AuCu2SbSe4 (I-42m, No. 121) by HSE (remark: doubtful: the cell and its end members may not have kept one structure) -> energy of mixing from Cu3SbSe4 and Au3SbSe4 in the I-42m structure -4.332 meV/atom